First-principles data

PBEsol run on Hf2ZrCN2 (C2/m, #12), C2/m atomic arrangement (remark: doubtful: it includes the strain energy of another functional's geometry) finished: energy relative to the C2 order = -0.594 meV/atom